Simulation summary

compound, symmetry, system, method, result
Cu4BN2Cl, P4/mmm, -, PET-OMat-S (machine-learned potential), V/N 12.3 Å^3/atom
ordered Zr0.25Ti0.75O2, Immm, +2% isotropic strain within the (001) plane, revTPSS, V/N 11.6 Å^3/atom
Sc2SeTe2, -, sheet, AM05, calculated E_g^dir 1.142 eV
Cr2VTe4, C2/m, -2% biaxial strain in the (001) plane, LDA, net magnetization 1.03 μ_B/atom